Within PBEsol, the (100) face of LuFe₄Ge₂ (P4₂/mnm) (t_film = 3.5 Å) is found to have a calculated band gap of 0.00 eV.
Within r2SCAN+D4, InGa₃PAs₃ (R3m) is found to have a volume of 23.2 Å³ per atom.
Zr substituting for Cu in chalcopyrite CuInS2 (I-42d) (1 in 8) was studied in GAM (remark: doubtful: the moment doesn't fit the electron count, so bands are partly filled on this k-mesh), where its net spin moment of the cell equals 1.972 μB and its largest spin moment on one atom equals 1.033 μB.
The (100) face of UIr₂Si₂ (P4/nmm) (t_film = 8.1 Å) was studied in r2SCAN (remark: not the ground state), where its magnetic moment equals 0.53 μB per atom.
Ir_Ru in HfRuCo₂B (P2/m) (site fraction 1/6) was studied in r2SCAN, where its lattice constant a equals 3.876 Å, its lattice constant b equals 3.876 Å, its lattice constant c equals 4.050 Å, its mean distance from the doped site to its 2 nearest neighbours equals 2.046 Å and its change in volume per atom equals 0.161 %.
Pd_Zr in rock-salt ZrN (Fm3̄m) (site fraction 1/16) was studied in MACE-MPA-0 (machine-learned potential), where its substitution energy equals 4.52 eV.
Within PBEsol, Ge2Te3S (C2) is found to have a density of 5.233 g/cm³, a mean distance to the nearest neighbour of 2.442 Å, a lattice constant a of 11.80 Å, a lattice constant b of 5.885 Å, a lattice constant c of 5.632 Å and a β of the conventional cell of 114.7 °.
Within LDA, neutral v_Zn (site 1 of 4) in Hg₂Zn₄S₃Se₃ (P1) (24-atom supercell, referenced to the pure elements) (remark: doubtful: it includes the strain energy of another functional's geometry) is found to have a formation energy of 3.48 eV.
W substituting for Nb (14-fold site) in Ti2Nb5Mo (I4/mmm) (1 in 20) was studied in PBEsol, where its substitution energy equals -0.04 eV.
Within PBEsol, Mo_Ti in TiNbSi (P31m) (site fraction 1/9) is found to have a density of states within about 0.4 eV of the Fermi level of 0.778 states/eV per atom.
Al_Fe in MnFePt₄Ga₂ (P4/mmm) (site fraction 1/4) was studied in r2SCAN (remark: doubtful), where its density of states within about 0.4 eV of the Fermi level equals 0.352 states/eV per atom and its net spin moment of the cell equals 28.49 μB.
Co substituting for Ir in Zr3Ir (C2) (1 in 8) was studied in vdW-DF3-opt2, where its density of states within about 0.4 eV of the Fermi level equals 1.185 states/eV per atom.